GeSi4Sn (Imm2), (010) slab, 8.1 Å film with H-terminated surfaces; PBE; valence band maximum below the vacuum level 4.51 eV
CdS2SeZn2 (I-4m2), (100) slab, 7.9 Å thin film; r2SCAN; E_surf 0.45 J/m^2
O4TaW (Cmmm); PBE; mean atomic volume 11.7 Å3/atom
CaIn2 (P63/mmc), La dopant on a Ca site, substitution level 1/12; PBE; cell parameter a 4.986 Å; cell parameter along the c axis 7.768 Å; doped-site bond distance d_avg, averaged over the 14 nearest neighbours 3.560 Å; per-atom volume change ΔV/V0 0.429 %
K4CuAlF8 (C2/m), O substituting for F (site 5 of 5), 12.5% O; PBEsol (remark: doubtful); cell spin magnetic moment 0.429 μB; maximum local spin moment 0.219 μB
MgCoO2 (Pmn21), (100) surface, 4.9 Å film; PBE+U (remark: not the ground state; doubtful: it includes the strain energy of another functional's geometry); E_surf 1.37 J/m^2
Ba6GeI4Si (Fdd2), (010) slab, 7.1 Å thin film; PW91 (remark: doubtful: it includes the strain energy of another functional's geometry); E_surf 0.30 J/m^2
Bi2La2O2S3Se, freestanding sheet; PBE; CBM effective mass 0.12 m_0